DFT results

Within r²SCAN+rVV10, the reaction O-AlEt2* + H2 → O-AlHEt* + C2H6 (co-reactant's ligand exchange; following O-H* + AlEt3 → O-AlEt2* + C2H6; the grafted Al is bonded to one O and one OH of the surface) on α-cristobalite SiO2(101) with 4.9 single silanols per nm² (1.63 nm² cell) is found to have a new Al-H bond length in the product of 1.59 angstrom.